crystal	case	theory	remark	result
reaction Ti(CH3)Cl3* + AlH2* → Ti(CH3)Cl2* + AlH2Cl* on the Al-terminated Al3Ti(110) surface	-	RPBE//rev-vdW-DF2	-	ETS − EIS, with the reactants adsorbed separately as the initial state 0.36 eV
Ta(CH3O)5* + H* → Ta(CH3O)4* + CH3OH* on the N-terminated ε-TaN(10-11) surface	-	RPBE//rev-vdW-DF2	the saddle is only one stage's, and another may be higher; DFT didn't follow the whole path	ETS − EIS, with the reactants adsorbed separately as the initial state 1.73 eV
the reaction RhF6* + B* → RhF5* + BF* on Rh(111) precovered with 23.8 B per nm²	1.01 nm² cell	rev-vdW-DF2	this method missed its lab check on clean surfaces' barriers; the surface itself rearranges; the layer rearranges into a lower form than its reference; an adsorbed state may be short-lived; the layer has a lower arrangement that the search missed; the barrier may be too high, as the path starts above the reactants' lowest state; only an estimate, as no saddle converged; further bonds break past the saddle	ETS − EIS, with the reactants adsorbed separately as the initial state 1.89 eV
reaction of adsorbed HCOOH with adsorbed I to give adsorbed HCOO and adsorbed HI on Mo(321) pre-covered with 5.4 I atoms per nm²	lateral cell area: 1.11 nm²	rev-vdW-DF2	this method missed its lab check on clean surfaces' barriers; the layer rearranges into a higher form than its reference, and a lower one may exist; the path's real top is probably higher; only an estimate, as no saddle converged	ETS − EIS, with the reactants adsorbed separately as the initial state 0.74 eV; reverse activation barrier from the separately adsorbed products 0.30 eV
the reaction Ti(CH3)Cl3* + H* → Ti(CH3)Cl2* + HCl* on Si-terminated C49-TiSi2(021) (axes a < c < b)	-	r2SCAN+rVV10//rev-vdW-DF2	the same calculation in rev-vdW-DF2 missed its lab check; an adsorbed state has a lower form, perhaps behind a barrier; only an estimate, as no saddle converged	ETS − EIS, with the reactants adsorbed separately as the initial state 1.06 eV
reaction Ru(EtCp)2* + H* → Ru(EtCp)* + EtCpH* on Al-terminated RuAl(100) precovered with 13.6 H per nm²	1.61 nm² cell, EtCpH: 1-ethylcyclopentadiene	rev-vdW-DF2	this method missed its lab check on clean surfaces' barriers; only an estimate, as no saddle converged	ETS − EIS, with the reactants adsorbed separately as the initial state 1.69 eV
reaction Mo(N(CH3)2)* + H* → Mo* + HN(CH3)2* on Mo/Si-terminated tetragonal MoSi2(110)	-	rev-vdW-DF2	this method missed its lab check; the saddle is only one stage's, and another may be higher; DFT didn't follow the whole path	ETS − EIS, with the reactants adsorbed separately as the initial state 0.88 eV
surface reaction PtF6(ads) + B(ads) → PtF5(ads) + BF(ads) on Pt(111)	-	r2SCAN+rVV10//rev-vdW-DF2	the same calculation in rev-vdW-DF2 missed its lab check	ETS − EIS, with the reactants adsorbed separately as the initial state 0.51 eV
surface reaction CH3CH(CH3)NCHCHNC(CH3)CH3(ads) + O(ads) → CH3CH(CH3)NCHCNC(CH3)CH3(ads) + OH(ads) on Ni(111)	-	RPBE//rev-vdW-DF2	-	ETS − EIS, with the reactants adsorbed separately as the initial state 1.01 eV
reaction AlH(CH3)2I* + Cu* → Al(CH3)2I* + CuH* on Al/Cu-terminated θ-CuAl2(101)	-	optB88-vdW//rev-vdW-DF2	the same calculation in rev-vdW-DF2 missed its lab check; a bond is so stretched that an adsorbate may be little more than its pieces; further bonds break past the saddle	ETS − EIS, with the reactants adsorbed separately as the initial state 0.45 eV
the reaction Ni(tmeda)Cl2* + H* → Ni(tmeda)Cl* + HCl* on Al/Ni-terminated NiAl(110) precovered with 11.0 H per nm²	1.64 nm² cell, tmeda: tetramethylethylenediamine	r2SCAN+rVV10//rev-vdW-DF2	the same calculation in rev-vdW-DF2 missed its lab check on clean surfaces' barriers	ETS − EIS, with the reactants adsorbed separately as the initial state 1.77 eV
reaction of adsorbed IrCl3 with adsorbed Si to give adsorbed IrCl2 and adsorbed SiCl on Ir(111) pre-covered with 7.8 Si atoms per nm²	lateral cell area: 1.03 nm²	rev-vdW-DF2	this method missed its lab check on clean surfaces' barriers; the surface itself rearranges; a pose with a barely broken bond is lower; an adsorbed state may be short-lived; it may split as it lands; only an estimate, as no saddle converged; the top lies below the separated reactants or products	ETS − EIS, with the reactants adsorbed separately as the initial state -0.14 eV